Calculated properties

compound & case & theory & remark & migration barrier over 10 Å from the lowest-energy site [eV] \\
\hline
an extra Ir atom in amorphous AlN & charge 0, mean over cells & HSE06 on r2SCAN geometries & not checked against measurements; a learned potential made the glass; a lower path may be missing & 3.73 \\
Na_i in amorphous HfAl$_2$O$_5$ & charge q = +1, average of all cells & DD-PBE0 on r2SCAN geometries & not checked against measurements; a learned potential made the glass; a lower path may be missing & 2.32 \\
Co_i in amorphous HfAl$_2$O$_5$ & charge q = +2, average of all cells & PBEsol on r2SCAN geometries & not checked against measurements; a learned potential made the glass; an electronic state is unsure; a lower path may be missing & 2.08 \\
Mo_i in amorphous Zn$_2$SiO$_4$ & charge q = +3, average of all cells & r²SCAN & not checked against measurements; a learned potential made the glass & 3.22 \\
an extra Ni atom in amorphous As2Se3 & charge 0, mean over cells & HSE06 on r2SCAN geometries & not checked against measurements; a learned potential made the glass; the guest binds to a flaw of the glass in some cells; an electronic state is unsure & 1.43 \\
Si-rich a-SiN:H (13% H) containing one added La atom & charge q = +1, average of all cells & r2SCAN+rVV10 on r2SCAN geometries & not checked against measurements; the glass is a bond-switching model & 3.27 \\
single Co interstitial in low-density amorphous SiO$_2$ & charge q = +1, average of all cells & HSE06 on r2SCAN geometries & not checked against measurements; the glass is a bond-switching model & 0.67 \\
Mo_i in amorphous La$_2$O$_3$ & charge q = +1, average of all cells & r2SCAN+rVV10 on r2SCAN geometries & not checked against measurements; a learned potential made the glass; a saddle is unconfirmed; a lower path may be missing & 3.00 \\
an extra Mo atom in amorphous La2Si2O7 & charge +4, mean over cells & PBEsol on r2SCAN geometries & not checked against measurements; a learned potential made the glass; a saddle is unconfirmed; a lower path may be missing & 5.49 \\
yttrium interstitial in amorphous SiBCN with 8% hydrogen & charge q = +1, average of all cells & PBEsol on r2SCAN geometries & not checked against measurements; the glass is a bond-switching model; the guest binds to a flaw of the glass in some cells; may be too low, as a lower state was found; a lower path may be missing & 3.82 \\
an extra Ag atom in amorphous La2Si2O7 & charge 0, mean over cells & HSE06 on r2SCAN geometries & not checked against measurements; a learned potential made the glass & 1.89 \\
extra Ni atom in FSG dielectric (SiOF) (7% F) & charge q = +1, average of all cells & HSE06 on r2SCAN geometries & not checked against measurements; the glass is a bond-switching model & 0.61 \\